Calculated properties

strontium hafnium titanium oxide Sr₂HfTiO₆ (space group #87), neutral missing O atom (4-fold site), 30-atom cell by PBEsol (remark: doubtful) → total spin magnetic moment of the cell 0.428 μB, maximum local spin moment 0.066 μB
CaHgBi (space group F-43m), Mg substituting for Hg, 1 in 8 by PET-MAD-S 1.6 (machine-learned potential) → substitutional energy 0.00 eV
ruthenium nickel silicide RuNiSi₂ (space group #4), (001) face, 4.6 Å film by PBE (remark: doubtful: it includes the strain energy of another functional's geometry) → surface energy γ 1.74 J/m^2
B2 RuSi, (110) face, 10.3 Å film by r2SCAN → surface energy γ 1.70 J/m^2
tin silicide SnSi (space group #51) by PET-OMAD-S (machine-learned potential) → atomic volume 26.6 Å³/atom
nickel(II) oxide, (001)-oriented film, about 8 Å thick, with Cd for the outermost Ni by PBE → average nearest-neighbor distance 1.991 angstrom, thickness between the outermost atoms 7.630 angstrom, nearest-neighbor distance between a substituted site and the rest of the film 2.285 angstrom
chalcopyrite AGSe (space group #122), (110) face, 6.3 Å film by PBE → ionization energy 5.71 eV
cobalt platinum silicide CoPtSi₂ (space group #26) by MACE-MPA-0 (machine-learned potential) → GH 84.88 GPa, VRH-averaged elastic modulus E 221.2 GPa, ν (Hill average) 0.303, vL (polycrystal) 5.598 km s⁻¹, transverse acoustic velocity vT in polycrystalline form 2.977 km s⁻¹, Debye temperature ΘD from the average sound velocity 416.5 K